Simulation summary

Task: estimate the r²SCAN+rVV10 result for rock salt ZnO with Li on 8.33% of the cation sites and Y on 8.33% of the cation sites (stress-free, one quasi-random Zn40Li4Y4O48 cell) (remark: this method missed its lab check).
Answer: total energy relative to the wurtzite structure 58.1 meV per formula unit

Task: estimate the HISS result for a missing hafnium atom (VHf) in HfZrO4 (space group Pc, No. 7) (net spin 1 μB at charge -1 and 0 μB at charge -2) (remark: such barriers missed their lab check, and real ones can be far lower).
Answer: classical barrier to electron trapping by the defect in charge state -1, from configuration-coordinate curves 0.99 eV and Marcus barrier for electron capture in charge state -1 0.85 eV

Task: estimate the HISS result for an O vacancy near the interface of GeO2 on Ge(001) (0.6 Å into the amorphous GeO2 from interface 1, total charge 0, reaction: among the atoms of Ge-Ge + HCl, a step that breaks Ge-Ge and O-H and forms Ge-Cl, Ge-O, Ge-H and Ge-O) (remark: one path at one site in one model; a more direct path may be much lower; may include a change elsewhere in the stack; not checked against measurements).
Answer: energy of the transition state with respect to the neutral site plus free HCl 1.71 eV

Task: estimate the r²SCAN with HSE06 band edges result for vanadium (V, which isn't a vacancy) on Li's site in ferroelectric LiNbO3 (space group R3c) (remark: this method missed its lab check on levels).
Answer: zero-phonon line energy E_ZPL for capture of an electron by the defect with charge +4 2.56 eV, relaxation energy E_rel (electron capture, initial charge +4) 0.91 eV, average vibrational quantum for electron capture by a centre of charge +4 70 meV, Huang–Rhys factor (lower bound) for electron capture in the +4 charge state 13.0, classical barrier height E_b for radiationless electron capture at defect charge +4 0.75 eV and emission linewidth at 300 K for electron capture by the +4 charge state 0.64 eV

Q: What does r²SCAN+rVV10 give for the reaction NH2(surface) + 1/2 Cl2(g) → Cl(surface) + 1/2 N2(g) + H2(g) on β-Si3N4(10-10) with surface densities of 4.5 nm⁻² NH2 and 4.5 nm⁻² NH, following replacement of 3.0 nm⁻² NH2 with Cl (1.32 nm² cell) (remark: not checked against measurements)?
A: The average reaction energy from zero to this coverage is -0.20 eV.

Q: What does rev-vdW-DF2 give for an AbbA BcA-stacked parallel MgBr2-on-GaSe heterobilayer (sites lettered from the bottom, anions in capitals, strained to a common lattice) (remark: not checked against measurements)?
A: The calculated VBM–CBM gap is 1.76 eV.

Q: What does r2SCAN give for interstitial F at the coincidence interface of RuAl(110) with Ti(0001) (most stable site, one solute atom per 1.26 nm², matched at 10:18 surface cells, rotated by 5.3°, Ti strained by -2.2% and -4.2%) (remark: an idealized interface, with no sites tried inside the Ti; a lower, rearranged form isn't counted)?
A: The distance from the F solute to the nearest Ti atom is 2.00 Å, the local magnetic moment of the F solute from Hirshfeld analysis is 0.00 μ_B and the site volume of the F solute from Voronoi tessellation is 11.4 Å³.

Task: estimate the r²SCAN-D4//ωB97X-D3(BJ) result for the encounter complex for gas-phase conversion of NbHF4 and AlH3 into NbH2F3 and AlH2F by ligand exchange (singlet) (remark: not checked against measurements).
Answer: enthalpy relative to the separated reactants at 298 K -109.2 kJ mol⁻¹

Task: estimate the ωB97M-V//ωB97X-D3(BJ) result for the product complex (PC) for the ligand exchange WH3(O)Cl(g) + AlH3(g) → WH4(O)(g) + AlH2Cl(g) (singlet) (remark: not checked against measurements).
Answer: enthalpy relative to the separated reactants at 298 K -165.3 kJ mol⁻¹

Q: What does DD-PBE0 on HSE06 geometries give for the complex formed by a calcium atom occupying a zirconium lattice site and a missing oxygen atom (CaZr–VO) in monoclinic ZrO2 (space group P21/c, No. 14) (charge -1, spin 1/2, on the O site with 3 Zr at a mean 2.09 Å, about C1 symmetry, nucleus: Ca with 6 O at 2.19 to 2.36 Å, part of the defect, 4.06 Å from the atom with the most spin)?
A: The quadrupole coupling constant e²qQ/h of ⁴³Ca is -4.80 MHz and the spin density integrated over the atom's Voronoi cell is 0.108 electrons.

Q: What does r²SCAN-D4/SMD//B3LYP-D4 give for the SiF3-OAl(OH)3⁻ Si-O bond cleaved by OH⁻ in water (cluster model of Al silicate) (3 further explicit waters, etchant at 1 mol/L, associative path) (remark: this method missed its lab check; continuum solvation is poor at so high a charge; includes the metal's uptake of water; the metal may hold too few waters; forms with a further bridge, which can be much lower, were left out)?
A: The ΔG_RC relative to isolated reactants (T = 25 °C) is 12.2 kJ mol⁻¹, the relative free energy ΔG of the adduct IM1 at 25 °C (separated reactants taken as zero) is 28.9 kJ mol⁻¹, the ΔG(separated reactants → adduct Int2) at 25 °C is -41.0 kJ mol⁻¹, the ΔG(separated reactants → TS3) at 25 °C with 2 H transfers in TS3 is 10.9 kJ mol⁻¹, the ΔG(separated reactants → adduct IM3) at 25 °C is 1.7 kJ mol⁻¹ and the free energy ΔG at 25 °C of transition state 4 (formation of the Si-O bond) relative to the free reactants is 25.5 kJ mol⁻¹.

Q: What does rev-vdW-DF2 give for an ordered monolayer of the carboxylic acid C19H38O2 (R-COOH → RCOO* + H*, R = octadecyl, H* on a surface anion) on adsorbate-free RuO2(110) (2.55 molecules per nm², 1 per cell) (remark: this kind of calculation missed its lab check; r2SCAN+rVV10's magnetism here may be an artefact; such changes were mostly too negative; without spin, though the layer may be magnetic)?
A: The work function change upon coating is -0.99 eV.

Task: estimate the B3LYP-D4/C-PCM with no outer waters result for Pd(SO4)(OH)(H2O)2⁻ (aq) (square planar, singlet, ligand bound by 1 sulfuryl O; ligand, in any protonation state: sulfate).
Answer: largest harmonic vibrational wave number ν̃ 3790 cm^-1

Q: What does r²SCAN+rVV10//rev-vdW-DF2 give for the reaction Co(tmeda)Cl2* → Co(CH3N(CH3)CH2CHN(CH3)CH3)Cl2* + H* on Co/Si-terminated CoSi2(110) (tmeda: tetramethylethylenediamine) (remark: this method puts whole depositions too far uphill)?
A: The ΔE of reaction with adsorbates at infinite separation is -0.13 eV.

Task: estimate the PBEsol on HSE06 geometries result for a nickel atom occupying a silicon lattice site (NiSi) in zinc-blende SiGe (an ordered alloy, charge +1, spin 1/2, about C3v symmetry, nucleus: Ge with 1 Ni at 2.31 Å and 3 Si at 2.41 Å, 2.31 Å from the atom with the most spin) (remark: sensitive to the k-mesh; rough, as it's sensitive to the k-mesh; the isotropic part lacks core polarization).
Answer: isotropic hyperfine coupling A_iso of the ⁷³Ge nucleus -49.2 MHz and b(⁷³Ge) (hyperfine tensor with A∥ = a + 2b) -7.35 MHz

Q: What does RPBE on rescaled r²SCAN geometries give for a freestanding 1.58-nm-diameter nanowire oriented along the [110] direction of TiN (space group Fm-3m, No. 225) (62 atoms per repeat, as Ti31N31) (remark: this method missed its lab check on elements' work functions)?
A: The Φ is 3.92 eV.